First-principles data

1. Cs₂PdBr₂F₄ in I4/mmm, #139: r2SCAN+rVV10 EFG Vzz (Cs) 8.12 ×10²¹ V/m², electric field gradient asymmetry η at the cesium nucleus 0.00, Cs quadrupolar coupling constant CQ (absolute value) 0.673 MHz, Cs NQR frequency ν_NQR (highest line) 0.144 MHz, EFG Vzz (Br) 59.1 ×10²¹ V/m², electric field gradient asymmetry η at the bromine nucleus 0.00
2. Rb2CuHgCl5 in Cmc21: r2SCAN+rVV10 average partial charge on rubidium by Bader partitioning 0.86 e, average partial charge on copper by Bader partitioning 0.64 e, average partial charge on mercury by Bader partitioning 0.92 e, average partial charge on chlorine by Bader partitioning -0.66 e
3. orthoenstatite-type MgGeO₃: r2SCAN meta-GGA n-type DOS effective mass 0.40 m_e, conduction band effective density of states Nc at 300 K 6.3e+18 per cm³, spacing of the two lowest CBs 0.36 eV, effective mass of holes 12 m_e, valence band DOS mass 8.7 m_e, 300 K effective density of valence-band states NV 6.5e+20 per cm³
4. C₉H₁₀NO₁₂Pr in P1̄, #2: r2SCAN+rVV10 average partial charge on nitrogen by Bader partitioning -1.33 e, average partial charge on hydrogen by Bader partitioning 0.59 e, average partial charge on praseodymium by Bader partitioning 2.38 e, average partial charge on carbon by Bader partitioning 0.92 e, average partial charge on oxygen by Bader partitioning -1.26 e
5. YMg₉Cu₂ in I4₁/amd, #141: r2SCAN meta-GGA EFG Vzz (Y) -1.27 ×10²¹ V/m², electric field gradient asymmetry η at the yttrium nucleus 0.00, EFG Vzz (Cu) 0.68 ×10²¹ V/m², electric field gradient asymmetry η at the copper nucleus 0.23, Cu quadrupolar coupling constant CQ (absolute value) 3.61 MHz, Cu NQR frequency ν_NQR (highest line) 1.82 MHz
6. Sc₇Co₂Te₂ in Imm2, #44: r2SCAN meta-GGA highest spin moment in any atom-centred sphere 0.31 Bohr magnetons
7. RaTlBi in P3m1, #156: r2SCAN+rVV10 energy separation ΔE to the next valence band 0.76 eV
8. CsBaPO₄ in P2₁/m, #11: r2SCAN meta-GGA cell volume per atom 20 A^3/atom
9. BaPd₄BiP₂ in P4/mmm, #123: r2SCAN meta-GGA calculated band gap 0.0 eV
10. PdAgAu₆ in Amm2, #38: r2SCAN meta-GGA L* (CIELAB colour) 80, redness (a*) 4, CIELAB b* 6, chroma (C*ab) 7
11. NaAuO in I4/mmm, #139: r2SCAN meta-GGA energy separation ΔE to the next valence band 0.17 eV
12. Nb₃Mn₈Ru in P3m1, #156: r2SCAN meta-GGA magnetic moment per atom 0.0 μB/atom
13. MgPt7Sb2P2 in I4/mmm: r2SCAN meta-GGA shear modulus μ 57.8 GPa, modulus of elasticity 154 GPa, Poisson's ratio (μ) 0.33, calculated density 12.9 g/cm³, bulk modulus B 155 GPa, universal anisotropy index A^U 0.86
14. Ti2TaPt9 in P4/mmm: r2SCAN meta-GGA DOS at the Fermi level (SOC included) 0.65 per eV per atom, cohesive energy with SOC 6.06 eV/atom
15. LaPtAuAl₅ in Imm2, #44: r2SCAN meta-GGA gold 5d occupation number per atom 9.5, normalized first moment of the occupied Au 5d projected density of states about EF -6.40 eV, aluminum 3p occupation number per atom 2.2, normalized first moment of the occupied Al 3p projected density of states about EF -3.91 eV
16. InPuVCl₆ in P3̄1c, #163: r2SCAN+U closest V–Cl contact distance 2.51 angstrom, closest Pu–Cl contact distance 2.74 angstrom, closest In–Cl contact distance 3.18 angstrom
17. Ti₄C in R3̄m, #166: r2SCAN meta-GGA interband ε2 at 3 eV 16, interband ε2 at 5 eV 6.5
18. Na₆MnCl₈ in Fm3̄m, #225: r2SCAN+U magnetic ordering temperature in the mean-field approximation 0.62 K, Curie-Weiss temperature θCW -1.9 K, width of the magnon spectrum 0.13 meV, maximum magnon velocity 0.11 km s⁻¹
19. RbMgNiCl₆ in C2, #5: HSE06 hybrid DFT calculated band gap 1.5 eV
20. Mg₃Pd₂In in P4/mmm, #123: r2SCAN meta-GGA unscreened plasma frequency 6.76 eV, Fermi velocity vF (rms) 9.68 ×10⁵ m/s, λ × ρ0 11.8 ×10⁻¹⁶ Ω m², min. plasma freq. 6.62 eV, maximum plasma frequency 7.04 eV, best-axis ρλ 11.7 ×10⁻¹⁶ Ω m²
21. SiS₂ in P2₁/c, #14: r2SCAN+rVV10 shifted to the HSE06 gap static index of refraction (electronic only) 2.12, electronic dielectric constant 4.51, index of refraction at 589 nm 2.19, double refraction at long wavelengths 0.101, birefringence Δn at 589 nm 0.118, νd 24
22. MnPt₄ in I4/m, #87: r2SCAN meta-GGA cell volume per atom 15 A^3/atom
23. C₄H₄N₂NiO₁₀V₄ in Cmcm, #63: r2SCAN+rVV10 ΔHf -1.5 eV/atom
24. CuTa₂O₆ in Immm, #71: r2SCAN+U antiferromagnetic transition temperature 11 K, magnetic ordering temperature in the mean-field approximation 17 K, Curie-Weiss temperature θCW -25 K, width of the magnon spectrum 14 meV, maximum magnon velocity 5.8 km s⁻¹